Calculated properties

* tetragonal Rb3AuI2(100) [No. 139], 5.1 Å thin film: WC ionisation energy 4.86 eV